Simulation summary

Tc on Ga's site in wurtzite GaN (P63mc) (in its lowest form at each charge) was studied in DFT-r2SCAN (remark: not checked against measurements), where its lowest eigenvalue of the elastic dipole tensor in charge state +1, with the Fermi level at the VBM (positive for lattice expansion) equals 0.9 eV, its middle principal elastic dipole moment at charge +1, Fermi level at VBM (sign convention: positive expands the crystal) equals 6.0 eV and its highest principal component of the elastic dipole tensor, P_max (charge state +1, Fermi level at the valence band maximum, positive for expansion of the host) equals 7.3 eV.

Within DD-r2SCAN, Ti on In's site in bixbyite In2O3 (Ia-3) (in its lowest form at each charge) (remark: not checked against measurements) is found to have a lowest eigenvalue of the elastic dipole tensor in charge state +1, with the Fermi level at the VBM (positive for lattice expansion) of -9.0 eV, a middle principal elastic dipole moment at charge +1, Fermi level at VBM (sign convention: positive expands the crystal) of -8.4 eV and a highest principal component of the elastic dipole tensor, P_max (charge state +1, Fermi level at the valence band maximum, positive for expansion of the host) of -8.3 eV.

Interstitial Cu paired with C on the Si site in α-quartz O2Si (in its lowest form at each charge) was studied in DD-r2SCAN (remark: not checked against measurements), where its lowest eigenvalue of the elastic dipole tensor in charge state +1, with the Fermi level at the VBM (positive for lattice expansion) equals -9.5 eV, its middle principal elastic dipole moment at charge +1, Fermi level at VBM (sign convention: positive expands the crystal) equals -6.5 eV and its highest principal component of the elastic dipole tensor, P_max (charge state +1, Fermi level at the valence band maximum, positive for expansion of the host) equals -1.4 eV.

Ir on Hf's site in monoclinic HfO2 (P21/c) (in its lowest form at each charge) was studied in DD-r2SCAN (remark: the supercell may bias an open shell's anisotropy; not checked against measurements), where its lowest principal value of the force dipole tensor at defect charge q = 0 (positive when it dilates the crystal) equals -9.1 eV, its median of the three elastic dipole tensor eigenvalues for the defect with charge 0 (positive when the crystal tends to expand) equals -1.0 eV and its largest eigenvalue of the defect force-dipole tensor at charge 0 (positive when the defect expands the lattice) equals 1.7 eV.

Within DD-r2SCAN, B on Si's site next to B on Si's site in β-Si3N4 (P63/m) (in its lowest form at each charge) (remark: the pair may not be bound; not checked against measurements) is found to have a lowest eigenvalue of the elastic dipole tensor in charge state -2, with the Fermi level at the VBM (positive for lattice expansion) of -22.8 eV, a middle principal elastic dipole moment at charge -2, Fermi level at VBM (sign convention: positive expands the crystal) of -21.8 eV and a highest principal component of the elastic dipole tensor, P_max (charge state -2, Fermi level at the valence band maximum, positive for expansion of the host) of -21.4 eV.

Within DFT-HSE06, C on the Al site in alpha-Al2O3 (in its lowest form at each charge) (remark: not checked against measurements) is found to have a lowest eigenvalue of the elastic dipole tensor in charge state +1, with the Fermi level at the VBM (positive for lattice expansion) of -2.9 eV, a middle principal elastic dipole moment at charge +1, Fermi level at VBM (sign convention: positive expands the crystal) of -2.9 eV and a highest principal component of the elastic dipole tensor, P_max (charge state +1, Fermi level at the valence band maximum, positive for expansion of the host) of 15.6 eV.

Interstitial H in 3C-CSi (F-43m) (in its lowest form at each charge) was studied in DD-r2SCAN (remark: not checked against measurements), where its lowest eigenvalue of the elastic dipole tensor in charge state +1, with the Fermi level at the VBM (positive for lattice expansion) equals -1.2 eV, its middle principal elastic dipole moment at charge +1, Fermi level at VBM (sign convention: positive expands the crystal) equals 4.2 eV and its highest principal component of the elastic dipole tensor, P_max (charge state +1, Fermi level at the valence band maximum, positive for expansion of the host) equals 5.4 eV.

Within DD-r2SCAN, Si on the Al site paired with Ge on the Al site in wurtzite AlN (P6_3mc) (in its lowest form at each charge) (remark: the pair may not be bound; not checked against measurements) is found to have a lowest eigenvalue of the elastic dipole tensor in charge state +2, with the Fermi level at the VBM (positive for lattice expansion) of -11.0 eV, a middle principal elastic dipole moment at charge +2, Fermi level at VBM (sign convention: positive expands the crystal) of -10.8 eV and a highest principal component of the elastic dipole tensor, P_max (charge state +2, Fermi level at the valence band maximum, positive for expansion of the host) of 9.3 eV.

Within DFT-HSE06, substitutional Sn paired with substitutional Al in Si-I (in its lowest form at each charge) (remark: the pair may not be bound) is found to have a lowest eigenvalue of the elastic dipole tensor in charge state -1, with the Fermi level at the VBM (positive for lattice expansion) of 9.7 eV, a middle principal elastic dipole moment at charge -1, Fermi level at VBM (sign convention: positive expands the crystal) of 10.3 eV and a highest principal component of the elastic dipole tensor, P_max (charge state -1, Fermi level at the valence band maximum, positive for expansion of the host) of 10.3 eV.

Within DFT-r2SCAN, Ni on the La site in hexagonal La2O3 (in its lowest form at each charge) (remark: the supercell may bias an open shell's anisotropy; not checked against measurements) is found to have a lowest eigenvalue of the elastic dipole tensor in charge state -2, with the Fermi level at the VBM (positive for lattice expansion) of -1.9 eV, a middle principal elastic dipole moment at charge -2, Fermi level at VBM (sign convention: positive expands the crystal) of 6.5 eV and a highest principal component of the elastic dipole tensor, P_max (charge state -2, Fermi level at the valence band maximum, positive for expansion of the host) of 7.8 eV.

Y on the Si site in zinc-blende GeSi (an ordered alloy, in its lowest form at each charge) was studied in DFT-r2SCAN (remark: not checked against measurements), where its lowest eigenvalue of the elastic dipole tensor in charge state +1, with the Fermi level at the VBM (positive for lattice expansion) equals 3.6 eV, its middle principal elastic dipole moment at charge +1, Fermi level at VBM (sign convention: positive expands the crystal) equals 6.8 eV and its highest principal component of the elastic dipole tensor, P_max (charge state +1, Fermi level at the valence band maximum, positive for expansion of the host) equals 12.2 eV.

Within DD-r2SCAN, Si on the Hf site paired with N on the O site in HfO4Zr (Pc) (an ordered alloy, in its lowest form at each charge) (remark: not checked against measurements) is found to have a lowest eigenvalue of the elastic dipole tensor in charge state +3, with the Fermi level at the VBM (positive for lattice expansion) of -9.3 eV, a middle principal elastic dipole moment at charge +3, Fermi level at VBM (sign convention: positive expands the crystal) of -1.0 eV and a highest principal component of the elastic dipole tensor, P_max (charge state +3, Fermi level at the valence band maximum, positive for expansion of the host) of 1.7 eV.